Formula	Space group	Method	Enthalpy of formation [eV per atom]
rhombohedral Li$_{3}$AgCl$_{4}$	R$\bar{3}$m	PET-OMat-S (machine-learned potential)	-1.60